First-principles data

When the reaction O-SiH2(OH)* + H2O → O-SiH(OH)2* + H2 (co-reactant's ligand exchange; following O-H* + SiH2(NEt2)2 → O-SiH2(NEt2)* + HNEt2 and then O-SiH2(NEt2)* + H2O → O-SiH2(OH)* + HNEt2; the grafted Si is bonded to one O of the surface) on low-cristobalite SiO2(101) carrying 4.9 single (Q³) SiOH groups per 100 Å² (lateral cell size 1.63 nm²) is calculated with HSE06-D3(BJ)//r2SCAN+rVV10 with a CCSD(T) cluster correction (remark: r2SCAN+rVV10 missed its lab check on barriers; a higher saddle may lie on the way), the barrier height ΔE‡ referenced to the adsorbed reactant state is 1.80 eV, the transition-state energy relative to the separated reactants is 1.05 eV and the activation barrier for the reverse reaction, starting from the adsorbed products is 2.34 eV.